DFT (r2SCAN) run on Zr2Cu3Zn (space group P63/mmc) finished: bulk modulus = 117 GPa
r2SCAN+rVV10 run on Ba4SnP4 (space group P42/nmc) finished: mean Bader basin volume (Ba) = 29.6 Å³, mean Bader basin volume (Sn) = 19.6 Å³, mean Bader basin volume (P) = 39.3 Å³
DFT (r2SCAN) run on NbScO4 (space group C2/c, No. 15) finished: electron density of states mass = 3.6 m_e, effective density of conduction states at 300 K = 1.7e+20 per cm³, distance to the next conduction band = 0.00 eV, hole mass = 3.0 m_e, hole density of states mass = 6.6 m_e, effective density of valence states at 300 K = 4.3e+20 per cm³
DFT (r2SCAN) run on Y2Co2In (space group Cmmm) finished: nearest neighbours (Co–Co) = 2.22 Å, nearest neighbours (Co–In) = 2.92 Å, nearest neighbours (Y–Co) = 2.93 Å